Au$_2$HfPd$_3$ (space group Cmmm)
functional: SevenNet-l3i5 (machine-learned potential)
VRH shear modulus G: 41.62 GPa
modulus of elasticity (Hill average): 114.1 GPa
Poisson's ratio ν$_H$ in the Hill approximation: 0.370
longitudinal wave speed c$_L$ in a polycrystal: 3.727 km s⁻¹
aggregate shear-wave velocity V$_S$: 1.691 km s⁻¹
Θ$_D$ (elastic): 220.9 K

A-lanthanum(III) oxide
functional: HSE06
computed bandgap: 5.32 eV
expt.: band gap = 6.0 eV

Cu$_2$MgSr (space group R$\bar{3}$m)
functional: HISS
lowest ω$_{opt}$(Γ) (< 0 if imaginary): 78.77 cm^-1

AgC$_4$InN$_4$ (space group P$\bar{4}$3m), at a pressure of 3 GPa
functional: LDA
average volume per atom: 22.8 A^3/atom

KLiNaS$_4$V (space group I$\bar{4}$), using the KNaLiVSe$_4$ cell parameters
functional: r2SCAN
computed bandgap: 1.63 eV

Ga3AlN3As (space group Pm)
functional: r2SCAN
average volume per atom: 13.5 A^3/atom

B$_3$Ca$_4$LaO$_{10}$ (space group Cm), at a pressure of 5 GPa
functional: GW (G0W0@HSE06)
computed direct gap E$_g$,dir: 7.167 eV

ordered MgS$_{0.2}$Se$_{0.8}$ (space group I4/mmm), +0.75% (001) biaxial strain
functional: CAM-B3LYP
remark: doubtful: the k-mesh, or the interpolation on it, may be too coarse
computed bandgap: 6.11 eV

Ru$_2$Si$_4$TiV (space group P4/mmm)
functional: HSE06
computed bandgap: 0.00 eV

ZnZrF$_6$ (zinc fluorozirconate) (space group R$\bar{3}$), +1.6% axial strain in the [0001] direction
functional: ωB97X
computed direct gap E$_g$,dir: 14.19 eV

SbV$_3$ (space group Pm$\bar{3}$n), using the V$_3$Ge cell parameters
functional: GAM
lowest ω$_{opt}$(Γ) (< 0 if imaginary): 148.9 cm^-1

Hg$_2$SiTe$_4$ (space group I$\bar{4}$2m)
functional: PET-MAD-S 1.6 (machine-learned potential)
bulk modulus K: 25 GPa

Y3SbTe2 (space group P-3m1)
functional: r2SCAN
electrical resistivity at 300 K: 35.4 μΩ cm

AlGeHf$_2$Si (space group Imm2)
functional: r2SCAN
remark: without LO-TO splitting
highest Γ-point phonon frequency: 431 cm^-1

Sr3BSbO3 (space group P63/mmc)
functional: r2SCAN
average electron effective mass: 0.79 m₀

Hg$_5$Se$_2$Te$_4$Zn (space group P3m1)
functional: PET-OMAD-S (machine-learned potential)
lowest ω$_{opt}$(Γ) (< 0 if imaginary): 13.21 cm^-1